First-principles data

Within rev-vdW-DF2//r2SCAN+rVV10, the reaction Sc (adatom) + Al (top layer) → Sc (top layer) + Al (adatom) (incorporation of an adatom) on clean AlN(10-10) (1.23 nm² cell) (remark: not checked against measurements) is found to have an incorporation energy (negative if favourable) of -0.54 eV. Within unimolecular rate theory on r2SCAN-D4//PBE0-D3(BJ), gaseous AlH(CH3)I (10 Pa in 100 Pa of N2) (remark: the same calculation in ωB97M-V missed its lab check on main-group rates; faster routes may be missing) is found to have a log10 of the total one-step unimolecular decomposition rate in s⁻¹ (100 °C) of -23.2, a log10 of the total one-step unimolecular decomposition rate in s⁻¹ (200 °C) of -15.0, a log10 of the total one-step unimolecular decomposition rate in s⁻¹ (300 °C) of -9.7, a log10 of the total one-step unimolecular decomposition rate in s⁻¹ (400 °C) of -6.1 and a temperature at which the total one-step unimolecular decomposition rate reaches 0.01 s⁻¹ of 585 °C. Within r2SCAN+rVV10, the reaction TaCl5 → TaCl4* + Cl* at a full inhibitor layer of aniline (bound by aniline → C6H6N* + ½ H2; 5.4 per nm²), less one molecule per cell, on clean copper (111) surface (1.48 nm² cell) (remark: not checked against measurements; from a constrained structure, not a true saddle; the top may be a constrained point on the way into the layer) is found to have a transition-state energy (relative to the separated reactants) of 1.30 eV, an activation barrier (from the adsorbed state) of 1.77 eV and a shift of the transition-state energy by the inhibitor (inhibited less uninhibited surface, each at its best site) of 2.71 eV. The band of the umbrella of CH3 bonded to C (one mode per cell) at the reacting site after the step O-H* + Si(nPr)Cl3 → O-Si(nPr)Cl2* + HCl on amorphous SiO2 surface carrying 4.1 × 10¹⁴ OH/cm² (1.5 nm² cell) was studied in PBEsol (remark: not checked against measurements; one small patch, and a learned potential made the glass; the product may have lower forms), where its infrared intensity (per cell, field normal to the surface) equals 0.5 km/mol. P-toluidine adsorbed on amorphous HfO2 with 6.7 OH per nm² (1.19 nm² cell) was studied in transition-state theory on optB88-vdW//r2SCAN+rVV10 (remark: not checked against measurements; one patch of a glass that a learned potential made), where its Arrhenius activation energy of molecular desorption (250 °C) equals 1.45 eV, its log10 of the rate constant of molecular desorption in s⁻¹ (150 °C) equals 1.5, its log10 of the rate constant of molecular desorption in s⁻¹ (250 °C) equals 4.8, its log10 of the rate constant of molecular desorption in s⁻¹ (350 °C) equals 7.0 and its log10 of the rate constant of molecular desorption in s⁻¹ (450 °C) equals 8.6. Within r2SCAN+rVV10, polar orthorhombic (Pca21) ZrO2 with Ba on 3.12% of the cation sites and compensating vacancies on 1.56% of the O sites ((001) film at -1% biaxial strain, one quasi-random Zr31BaO63 cell) is found to have an effective coordination number of Ba of 6.9, a mean bond length of Ba of 2.593 Å, an effective coordination number of Zr of 6.6, a mean bond length of Zr of 2.137 Å, an effective coordination number of O of 3.3 and a mean bond length of O of 2.136 Å. Within B2GP-PLYP-D3(BJ)//ωB97X-D3(BJ), gaseous RuF2Cl⁻ (quintet, anion of: chlorodifluororuthenium) is found to have an electronic energy of the triplet relative to the quintet of 0.35 eV. Tetrakis(ethylmethylamido)hafnium adsorbed on W(110) with a (2×1) array of threefold-coordinated O adatoms at a coverage of 0.5 ML (1.13 nm² cell) was studied in rev-vdW-DF2//r2SCAN+rVV10 (remark: not checked against measurements; crowded by its periodic images), where its molecular adsorption energy (negative if bound) equals -2.17 eV. The Cr_{i} defect in β-Ga2O3 (in the growth that favours it most, with chemical potentials relative to the elements of -1.09 eV for Cr) was studied in r2SCAN with HSE06 band edges (remark: a lower state may be missing; not checked against measurements), where its formation energy with Fermi level at valence band top (charge +2) equals -1.97 eV, its formation energy with Fermi level at valence band top (charge +1) equals 1.55 eV and its formation energy with Fermi level at valence band top (charge 0) equals 5.32 eV. Within harmonic transition-state theory on rev-vdW-DF2, SiCl3CH3(ads) → SiCl2CH3(ads) + Cl(ads) on Ni-terminated δ-Ni2Si(100) (axes b < a < c) (remark: this method missed its lab check on barriers) is found to have a log10 of the forward rate constant in s⁻¹ (200 °C) of 6.7, a log10 of the forward rate constant in s⁻¹ (300 °C) of 7.6, a log10 of the forward rate constant in s⁻¹ (400 °C) of 8.3, a log10 of the backward rate constant in s⁻¹ (300 °C, per site at unit coverages) of -1.0 and a log10 of the reaction probability per collision from the gas (300 °C) of -0.5. Within LC-ωPBE-D3(BJ)/SMD//B3LYP-D4, F⁻-promoted Si–O bond hydrolysis of the SiO2 cluster model Si(OSiH3)(OH)2-OSiH3 in water (3 further explicit waters, etchant at 1 mol/L, an alternative to the lowest path found, associative path) (remark: this method missed its lab check) is found to have a Gibbs energy barrier at 25 °C (largest rise from the reactants or any minimum reached first) of 75.5 kJ/mol. Within r2SCAN+rVV10, a Si dangling bond (backed by three Si, a centre of the Pb family) near the interface of SiO2 on Si0.75Ge0.25(110) strained to Si (0.9 Å into the Si0.75Ge0.25 from interface 1, total charge 0, reaction: Si• + H2O → Si-OH + H) (remark: one path at one site in one model; the bonds that change differ from those named; the released atom ends up bonded, not free; not checked against measurements) is found to have a reverse barrier of 0.75 eV.